Computed values

Calculations on CsCuMnSe3 (P21/m) with r²SCAN+rVV10 yield a mean Bader charge (Cs) of 0.78 e, a mean Bader charge (Cu) of 0.39 e, a mean Bader charge (Mn) of 1.19 e and a mean Bader charge (Se) of -0.79 e.